Computed values

We ran r2SCAN on tetragonal Ti2Sc2O5Se2 (I4/mmm, #139) and found that its average volume per atom is 15.5 Å³ per atom.

When tetragonal AgLi2F6 (P4_2/mnm, #136) is calculated with r2SCAN, the average volume per atom is 11.2 Å³ per atom.